According to r²SCAN+rVV10, a W atom (in Cl2H2O2W; bonded to 2 O and 2 Cl, and to 2 O of the surface) of the adsorbed product of the step O-WCl3(OH)* + H2O → O-WCl2(OH)2* + HCl (earlier: WCl5 binds at O-H and loses Cl as HCl, then H2O replaces the grafted group's Cl with OH, releasing HCl) on α-cristobalite SiO2(101) with 4.9 single silanols per nm² (coverage 0.61 per nm²) (remark: the product may have lower forms) has a shortest bond length W-O of 1.86 Å, a longest bond length W-O of 1.93 Å, a shortest bond length W-Cl of 2.26 Å, a longest bond length W-Cl of 2.45 Å, a shortest bond length W-O (to the surface) of 1.87 Å and a longest bond length W-O (to the surface) of 2.34 Å.